Simulation summary

compound  case  theory  remark  initial-state O 1s core-level shift (CLS) from the mean O binding energy in the defect-free film [eV]  O 1s BE shift (initial state only, same atom, defective minus pristine) [eV]
InGaZnO₄ with an amorphous structure  O atom (bonded to 1 In, 1 Ga and 1 Zn; 3.69 Å from the defect) at interstitial H (charge -1; as a hydroxyl; nearest metals Zn at 2.4 Å, Ga at 2.4 Å, Zn at 2.5 Å, In at 2.7 Å and In at 2.8 Å)  r2SCAN  not checked against measurements; a learned potential made the glass; metals trap two of the electrons, and in HSE06 such forms are almost never as stable as charge +1; without the cell's charged background, about 0.2 eV higher per unit of positive charge; with the core hole its sign may differ  -0.06  0.08